DFT results

Crystal	Symmetry	Case	Theory	Result
Ge2InGaTe5	P3m1	under 3 GPa	rVV10	lattice constant a 4.198 Å; lattice constant c 16.34 Å; density 6.447 g/cm³; mean distance to the nearest neighbour 2.891 Å
HfCO4	Cc	-	DFT (PBE)	mean distance from the Hf site to its 5 nearest neighbours 2.041 Å